Compound; Space group; Theory; Result
rhombohedral Ag2 Cs1 F6; R-3, No. 148; r²SCAN; "me* (DOS) 15 m_e; effective density of states in the conduction band at 300 K 1.5e+21 cm⁻³; spacing of the two lowest CBs 0.00 eV; hole eff. mass 3.6 m_e; density of states effective mass of holes 14 m_e; effective density of states in the valence band at 300 K 1.3e+21 cm⁻³"
K3Sc3NpTe8; R-3m; r2SCAN+rVV10; "me* (DOS) 6.2 m_e; effective density of states in the conduction band at 300 K 3.9e+20 cm⁻³; E(next same-spin CB) − E(lowest CB) 0.02 eV; opposite-spin CB edge relative to the overall CB minimum 0.70 eV; hole eff. mass 0.64 m_e; density of states effective mass of holes 0.97 m_e"
orthorhombic Cd1 S2 Zn1; Pmn21, No. 31; r²SCAN; "me* (DOS) 0.18 m_e; effective density of states in the conduction band at 300 K 2e+18 cm⁻³; spacing of the two lowest CBs 1.05 eV; hole eff. mass 0.83 m_e; density of states effective mass of holes 1.1 m_e; effective density of states in the valence band at 300 K 2.9e+19 cm⁻³"
orthorhombic Cd1 Cs1 F6 Y1; Imma, No. 74; r²SCAN; "me* (DOS) 0.59 m_e; effective density of states in the conduction band at 300 K 1.1e+19 cm⁻³; spacing of the two lowest CBs 2.24 eV; hole eff. mass 2.8 m_e; density of states effective mass of holes 4.3 m_e; effective density of states in the valence band at 300 K 2.2e+20 cm⁻³"
trigonal Ag2 Ca1 P2 Sr1; P-3m1, No. 164; r²SCAN; "me* (DOS) 3.0 m_e; effective density of states in the conduction band at 300 K 1.3e+20 cm⁻³; spacing of the two lowest CBs 0.10 eV; hole eff. mass 0.19 m_e; density of states effective mass of holes 0.37 m_e; effective density of states in the valence band at 300 K 5.8e+18 cm⁻³"
trigonal Ga1 Si1 Te3; P-31m, No. 162; r2SCAN+rVV10; "me* (DOS) 0.93 m_e; effective density of states in the conduction band at 300 K 2.3e+19 cm⁻³; spacing of the two lowest CBs 0.00 eV; hole eff. mass 0.47 m_e; density of states effective mass of holes 0.92 m_e; effective density of states in the valence band at 300 K 2.2e+19 cm⁻³"
TlCoTiS3; P21/m; r²SCAN; "me* (DOS) 3.7 m_e; effective density of states in the conduction band at 300 K 1.8e+20 cm⁻³; E(next same-spin CB) − E(lowest CB) 0.04 eV; hole eff. mass 2.7 m_e; density of states effective mass of holes 3.7 m_e; effective density of states in the valence band at 300 K 1.8e+20 cm⁻³"
monoclinic Al1 F4 In1; C2/c, No. 15; r²SCAN; "me* (DOS) 3.5 m_e; effective density of states in the conduction band at 300 K 1.6e+20 cm⁻³; spacing of the two lowest CBs 0.12 eV; hole eff. mass 1.2 m_e; density of states effective mass of holes 2.6 m_e; effective density of states in the valence band at 300 K 1e+20 cm⁻³"
tetragonal In1 O6 Pd1 Ta1; P42nm, No. 102; r²SCAN; "me* (DOS) 0.86 m_e; effective density of states in the conduction band at 300 K 2e+19 cm⁻³; spacing of the two lowest CBs 0.22 eV; hole eff. mass 4.2 m_e; density of states effective mass of holes 5.7 m_e; effective density of states in the valence band at 300 K 3.4e+20 cm⁻³"
rhombohedral Cu3 Nb1 S3 Se1; R3m, No. 160; r²SCAN; "me* (DOS) 2.7 m_e; effective density of states in the conduction band at 300 K 1.1e+20 cm⁻³; spacing of the two lowest CBs 0.50 eV; hole eff. mass 0.96 m_e; density of states effective mass of holes 1.7 m_e; effective density of states in the valence band at 300 K 5.3e+19 cm⁻³"
monoclinic C10H14ClNO3; P21, No. 4; r2SCAN+rVV10; "me* (DOS) 18 m_e; effective density of states in the conduction band at 300 K 2e+21 cm⁻³; spacing of the two lowest CBs 0.00 eV; hole eff. mass 10 m_e; density of states effective mass of holes 14 m_e; effective density of states in the valence band at 300 K 1.3e+21 cm⁻³"
cubic perovskite lead metagermanate; -; r²SCAN; "me* (DOS) 0.18 m_e; effective density of states in the conduction band at 300 K 1.8e+18 cm⁻³; hole eff. mass 0.62 m_e; density of states effective mass of holes 2.2 m_e; effective density of states in the valence band at 300 K 8.3e+19 cm⁻³; ΔE(VB1–VB2) 1.29 eV"
triclinic KH2PO4 (monopotassium phosphate); P-1, No. 2; r²SCAN; "me* (DOS) 0.52 m_e; effective density of states in the conduction band at 300 K 9.5e+18 cm⁻³; spacing of the two lowest CBs 2.18 eV; hole eff. mass 14 m_e; density of states effective mass of holes 14 m_e; effective density of states in the valence band at 300 K 1.4e+21 cm⁻³"
Rb2Hg2UBr6; C2/m; r2SCAN+rVV10; "me* (DOS) 10 m_e; effective density of states in the conduction band at 300 K 7.9e+20 cm⁻³; E(next same-spin CB) − E(lowest CB) 0.03 eV; density of states effective mass of holes 14 m_e; effective density of states in the valence band at 300 K 1.3e+21 cm⁻³; spacing between the uppermost valence band and the next one of like spin 0.04 eV"
C28H30N4O2S2; P-1; r2SCAN+rVV10; "me* (DOS) 3.3 m_e; effective density of states in the conduction band at 300 K 1.5e+20 cm⁻³; spacing of the two lowest CBs 1.59 eV; hole eff. mass 3.2 m_e; density of states effective mass of holes 5.5 m_e; effective density of states in the valence band at 300 K 3.2e+20 cm⁻³"
monoclinic Bi1 O6 Sr2 Ta1; C2/m, No. 12; r²SCAN; "me* (DOS) 0.57 m_e; effective density of states in the conduction band at 300 K 1.1e+19 cm⁻³; spacing of the two lowest CBs 0.33 eV; hole eff. mass 0.54 m_e; density of states effective mass of holes 0.94 m_e; effective density of states in the valence band at 300 K 2.3e+19 cm⁻³"
monoclinic F7 Mo1 Sr1; P21, No. 4; r2SCAN+U; "me* (DOS) 16 m_e; effective density of states in the conduction band at 300 K 1.6e+21 cm⁻³; E(next same-spin CB) − E(lowest CB) 0.00 eV; opposite-spin CB edge relative to the overall CB minimum 0.65 eV; hole eff. mass 34 m_e; density of states effective mass of holes 18 m_e"
hexagonal F6 K3 N1 O3 Si1; P63/mmc, No. 194; r²SCAN; "me* (DOS) 5.7 m_e; effective density of states in the conduction band at 300 K 3.4e+20 cm⁻³; spacing of the two lowest CBs 0.00 eV; hole eff. mass 5.3 m_e; density of states effective mass of holes 7.0 m_e; effective density of states in the valence band at 300 K 4.7e+20 cm⁻³"
Cs2Rb2CdSb2; R-3m; r2SCAN+rVV10; "me* (DOS) 0.28 m_e; effective density of states in the conduction band at 300 K 3.6e+18 cm⁻³; spacing of the two lowest CBs 1.20 eV; hole eff. mass 1.6 m_e; density of states effective mass of holes 3.3 m_e; effective density of states in the valence band at 300 K 1.5e+20 cm⁻³"
cubic NaI (sodium iodide); Fm-3m, No. 225; r2SCAN+rVV10; "me* (DOS) 0.28 m_e; effective density of states in the conduction band at 300 K 3.7e+18 cm⁻³; spacing of the two lowest CBs 3.80 eV; hole eff. mass 1.7 m_e; density of states effective mass of holes 4.8 m_e; effective density of states in the valence band at 300 K 2.6e+20 cm⁻³"
LiY2IrO6; P21/c; r²SCAN; "me* (DOS) 4.9 m_e; effective density of states in the conduction band at 300 K 2.7e+20 cm⁻³; E(next same-spin CB) − E(lowest CB) 0.00 eV; hole eff. mass 8.0 m_e; density of states effective mass of holes 9.7 m_e; effective density of states in the valence band at 300 K 7.6e+20 cm⁻³"
monoclinic F6 H1 Pt1; C2/m, No. 12; r2SCAN+rVV10; "me* (DOS) 36 m_e; effective density of states in the conduction band at 300 K 5.4e+21 cm⁻³; E(next same-spin CB) − E(lowest CB) 1.90 eV; hole eff. mass 7.8 m_e; density of states effective mass of holes 6.5 m_e; effective density of states in the valence band at 300 K 4.1e+20 cm⁻³"
ZnMoN2; P63/mmc; r²SCAN; "me* (DOS) 1.8 m_e; effective density of states in the conduction band at 300 K 6.1e+19 cm⁻³; spacing of the two lowest CBs 0.94 eV; hole eff. mass 0.80 m_e; density of states effective mass of holes 0.80 m_e; effective density of states in the valence band at 300 K 1.8e+19 cm⁻³"
hexagonal Fe1 Ga1 Nd3 Se7; P63, No. 173; r²SCAN; "me* (DOS) 6.9 m_e; effective density of states in the conduction band at 300 K 4.6e+20 cm⁻³; E(next same-spin CB) − E(lowest CB) 0.20 eV; hole eff. mass 3.9 m_e; density of states effective mass of holes 3.7 m_e; effective density of states in the valence band at 300 K 1.8e+20 cm⁻³"